Calculated properties

Compound & Theory & Remark & Distance to the nearest Mo atom (at its lowest site) [Å] & Height above the clean surface's outermost atom (at its lowest site) [Å] & Bader charge (at its lowest site) [e] & Magnitude of its Hirshfeld spin moment (at its lowest site) [μB] \\
\hline
single Cu adatom on the Mo_0.75Sb_0.25 top layer of Mo(110) & r²SCAN+rVV10 & a lower site may have been missed; the added element's arrangement is assumed & 2.57 & 1.35 & -0.23 & 0.00 \\